Q: What does HSE06 with spin–orbit coupling give for electrons in WO3 (Pbcn)?
A: The S (600 K, doping 1e+18 cm⁻³) is -596 uV/K, the S (600 K, doping 1e+19 cm⁻³) is -399 uV/K, the S (600 K, doping 1e+20 cm⁻³) is -208 uV/K and the S (600 K, doping 1e+21 cm⁻³) is -54 uV/K.